CaMgCdN2 (P3m1); r²SCAN; mh* along the heaviest direction 1.67 m_0; separation ΔE between the top valence band and the next lower band at the hole band edge 0.00 eV; smallest vertical energy difference between the electron band and the next band near the CB edge 3.85 eV; smallest energy separation to the next band among states near the valence band maximum 0.00 eV; energy separation between the CBM and the opposite-spin conduction band edge 0.00 eV; depth of the highest opposite-spin valence state below the valence band maximum 0.00 eV
Ca₂BeN₂ (I4/mmm, No. 139); r²SCAN; mh* along the heaviest direction 15.13 m_0; separation ΔE between the top valence band and the next lower band at the hole band edge 0.00 eV; minimum energy separation to the next conduction band for states near the CBM 1.50 eV; smallest energy separation to the next band among states near the valence band maximum 0.00 eV
Mn₃Ge₂Te₅ (P3̄m1, No. 164); r²SCAN+rVV10; mh* along the heaviest direction 0.46 m_0; hole density-of-states effective mass 0.48 m_0; separation ΔE between the top valence band and the next lower band at the hole band edge 0.25 eV; smallest energy separation to the next band among states near the valence band maximum 0.01 eV
3R-AgFeO₂; r²SCAN; mh* along the heaviest direction 1.805 m_0; separation ΔE between the top valence band and the next lower band at the hole band edge 0.38 eV
Ca₃SnS₄ (R3m, No. 160); r²SCAN+rVV10; mh* along the heaviest direction 0.05 m_0; minimum energy separation to the next conduction band for states near the CBM 0.00 eV; energy separation between the CBM and the opposite-spin conduction band edge 0.00 eV; depth of the highest opposite-spin valence state below the valence band maximum 0.00 eV; maximum electron or hole effective mass over all directions 0.29 m_0
Ge₄Te₃Se (R3m, No. 160); r²SCAN+rVV10; mh* along the heaviest direction 0.22 m_0; separation ΔE between the top valence band and the next lower band at the hole band edge 0.29 eV; minimum energy separation to the next conduction band for states near the CBM 0.24 eV; smallest energy separation to the next band among states near the valence band maximum 0.18 eV; p-type Fermi surface complexity factor Nv*K* 7.6
BaAl₂Te₄ (I422, No. 97); r²SCAN+rVV10; mh* along the heaviest direction 1.01 m_0; hole density-of-states effective mass 1.02 m_0; separation ΔE between the top valence band and the next lower band at the hole band edge 0.11 eV; smallest energy separation to the next band among states near the valence band maximum 0.00 eV
Sr₂HfSnO₆ (P2₁/c, No. 14); r²SCAN; mh* along the heaviest direction 3.34 m_0; separation ΔE between the top valence band and the next lower band at the hole band edge 0.00 eV; minimum energy separation to the next conduction band for states near the CBM 1.35 eV; smallest energy separation to the next band among states near the valence band maximum 0.00 eV; energy separation between the CBM and the opposite-spin conduction band edge 0.00 eV; depth of the highest opposite-spin valence state below the valence band maximum 0.00 eV
SrZrN2 (R-3m); r²SCAN; mh* along the heaviest direction 1.10 m_0; separation ΔE between the top valence band and the next lower band at the hole band edge 0.00 eV; minimum energy separation to the next conduction band for states near the CBM 4.24 eV; smallest energy separation to the next band among states near the valence band maximum 0.00 eV; energy separation between the CBM and the opposite-spin conduction band edge 0.00 eV; depth of the highest opposite-spin valence state below the valence band maximum 0.00 eV
K₂Ga₂As₂O₇ (Imm2, No. 44); r²SCAN (remark: or more); mh* along the heaviest direction 50 m_0
LaAgO2 (R-3m); r²SCAN; mh* along the heaviest direction 1.91 m_0; separation ΔE between the top valence band and the next lower band at the hole band edge 0.05 eV; minimum energy separation to the next conduction band for states near the CBM 2.68 eV; smallest energy separation to the next band among states near the valence band maximum 0.00 eV
Te₃S (P3₁21, No. 152); r²SCAN; mh* along the heaviest direction 0.61 m_0; separation ΔE between the top valence band and the next lower band at the hole band edge 0.53 eV; minimum energy separation to the next conduction band for states near the CBM 0.00 eV; smallest energy separation to the next band among states near the valence band maximum 0.03 eV; p-type Fermi surface complexity factor Nv*K* 19.3
LiCaSb (Pnma, No. 62); r²SCAN+rVV10; mh* along the heaviest direction 0.68 m_0; separation ΔE between the top valence band and the next lower band at the hole band edge 0.20 eV; minimum energy separation to the next conduction band for states near the CBM 0.00 eV; smallest energy separation to the next band among states near the valence band maximum 0.12 eV; mean effective mass m* of the heavier charge carrier 0.48 m_0; contrast between electron and hole directions 19.7
CaCN₂ (R3̄m, No. 166); r²SCAN; mh* along the heaviest direction 1.722 m_0; separation ΔE between the top valence band and the next lower band at the hole band edge 0.00 eV
NaCl-type AgI; r²SCAN+rVV10; mh* along the heaviest direction 0.50 m_0; separation ΔE between the top valence band and the next lower band at the hole band edge 0.00 eV; minimum energy separation to the next conduction band for states near the CBM 4.66 eV; smallest energy separation to the next band among states near the valence band maximum 0.00 eV; maximum electron or hole effective mass over all directions 0.50 m_0; DOS effective mass (electron or hole, whichever is larger) 4.68 m_0
Hg₂As₃Br (C2/c, No. 15); r²SCAN+rVV10; mh* along the heaviest direction 1.04 m_0; separation ΔE between the top valence band and the next lower band at the hole band edge 0.18 eV; minimum energy separation to the next conduction band for states near the CBM 0.83 eV; smallest energy separation to the next band among states near the valence band maximum 0.00 eV; energy separation between the CBM and the opposite-spin conduction band edge 0.00 eV; depth of the highest opposite-spin valence state below the valence band maximum 0.00 eV
CaZnAsH (P4/nmm, No. 129); r²SCAN; mh* along the heaviest direction 5.50 m_0; separation ΔE between the top valence band and the next lower band at the hole band edge 0.00 eV; minimum energy separation to the next conduction band for states near the CBM 0.00 eV; smallest energy separation to the next band among states near the valence band maximum 0.00 eV; mean effective mass m* of the heavier charge carrier 0.82 m_0
CuHgAlS₃ (Pmm2, No. 25); a calculation of effective masses (r²SCAN on HSE06's structure, without spin-orbit coupling) (remark: or more); mh* along the heaviest direction 50 m_0
RbHg₂PBr₂ (P4̄m2, No. 115); r²SCAN+rVV10 (remark: or more); mh* along the heaviest direction 50 m_0
WTeO6 (R-3); r²SCAN; mh* along the heaviest direction 4.09 m_0; separation ΔE between the top valence band and the next lower band at the hole band edge 0.00 eV; minimum energy separation to the next conduction band for states near the CBM 1.25 eV; smallest energy separation to the next band among states near the valence band maximum 0.00 eV; energy separation between the CBM and the opposite-spin conduction band edge 0.00 eV; depth of the highest opposite-spin valence state below the valence band maximum 0.00 eV
Cs₃TlCl₄ (R3m, No. 160); r²SCAN; mh* along the heaviest direction 0.928 m_0; separation ΔE between the top valence band and the next lower band at the hole band edge 1.30 eV; mean effective mass m* of the heavier charge carrier 1.25 m_0; electron–hole mass asymmetry (larger mean mass divided by smaller) 1.35
AgHg₂AsBr₂ (I4̄2d, No. 122); r²SCAN; mh* along the heaviest direction 1.42 m_0; separation ΔE between the top valence band and the next lower band at the hole band edge 0.57 eV; minimum energy separation to the next conduction band for states near the CBM 2.90 eV; smallest energy separation to the next band among states near the valence band maximum 0.49 eV; energy separation between the CBM and the opposite-spin conduction band edge 0.00 eV; depth of the highest opposite-spin valence state below the valence band maximum 0.00 eV
K2AgPBr6 (R-3); r²SCAN+rVV10; mh* along the heaviest direction 0.41 m_0; separation ΔE between the top valence band and the next lower band at the hole band edge 1.05 eV; minimum energy separation to the next conduction band for states near the CBM 1.79 eV; smallest energy separation to the next band among states near the valence band maximum 0.95 eV; maximum electron or hole effective mass over all directions 0.41 m_0; DOS effective mass (electron or hole, whichever is larger) 1.10 m_0
Ruddlesden–Popper KLaTiO₄; a calculation of effective masses (r²SCAN on HSE06's structure, without spin-orbit coupling); mh* along the heaviest direction 32 m_0; separation ΔE between the top valence band and the next lower band at the hole band edge 0.53 eV; minimum energy separation to the next conduction band for states near the CBM 0.00 eV; smallest energy separation to the next band among states near the valence band maximum 0.10 eV